DFT results

Within HSE06 on r²SCAN geometries, an In atom (neighbours O at 2.08, 2.09, 2.13, 2.26 and 2.27 Å; nearest metal Zn at 3.10 Å; 2.35 Å from the defect) at an O vacancy (charge +1; the missing O was bonded to 3 In and 1 Zn; nearest metals In at 2.1 Å, In at 2.3 Å, In at 2.4 Å, Zn at 2.4 Å and Zn at 3.0 Å) in InGaZnO4 with an amorphous structure (remark: not checked against measurements; a learned potential made the glass; it may ionize in a larger cell; this method's Ga and In couplings were 30 to 70% too small in two measured radicals; the isotropic part lacks core polarization; this form is never the stable one in HSE06) is found to have an A_iso(¹¹⁵In) of 367 MHz, an A_min(¹¹⁵In) (hyperfine principal value of smallest magnitude) of 360 MHz, a middle eigenvalue of the In-115 hyperfine matrix (ordered by magnitude) of 362 MHz and a principal hyperfine parameter Aii of ¹¹⁵In (largest in magnitude) of 379 MHz. Within r²SCAN, an In atom (neighbours O at 2.09, 2.12, 2.15, 2.16 and 2.16 Å; nearest metal In at 3.17 Å; 5.38 Å from the defect) at an O vacancy (charge +1; the missing O was bonded to 1 In, 2 Ga and 1 Zn; nearest metals In at 1.8 Å, Ga at 2.1 Å, Zn at 2.1 Å, Ga at 2.2 Å and In at 3.8 Å) in amorphous indium gallium zinc oxide with an atomic ratio of In:Ga:Zn = 3:1:2 (remark: not checked against measurements; a learned potential made the glass; it may ionize in a larger cell; this method's Ga and In couplings were 30 to 70% too small in two measured radicals; the isotropic part lacks core polarization; this form is never the stable one in HSE06) is found to have an A_iso(¹¹⁵In) of 123 MHz, an A_min(¹¹⁵In) (hyperfine principal value of smallest magnitude) of 122 MHz, a middle eigenvalue of the In-115 hyperfine matrix (ordered by magnitude) of 122 MHz and a principal hyperfine parameter Aii of ¹¹⁵In (largest in magnitude) of 126 MHz.